formula, case, theory, remark, Ge 2p core-level shift (CLS) from the mean binding energy inside the Si₀.₅Ge₀.₅ in the absence of the defect [eV], "germanium 2p chemical shift excluding final-state screening, referred to the average photoemission line inside the Si₀.₅Ge₀.₅ without the defect [eV]", "Ge 2p CLS, final-state term (zero at the mean line inside defect-free Si₀.₅Ge₀.₅) [eV]"
coherent Si₀.₅Ge₀.₅/Si(001) heterostructure with Si₀.₅Ge₀.₅ strained to the substrate, Ge atom (bonded to 1 Si at 2.40 Å and 2 Ge at 2.45 to 2.60 Å; 2.1 Å from the defect's centre; 4.9 Å into the Si0.5Ge0.5 from the interface) at a Ge vacancy (charge 0; 3.5 Å into the Si0.5Ge0.5 from the interface) in a stack, PBEsol ΔSCF on HSE06 geometries, atoms' shifts narrowly missed their lab check; one small model of the interface, -0.23, 0.07, -0.30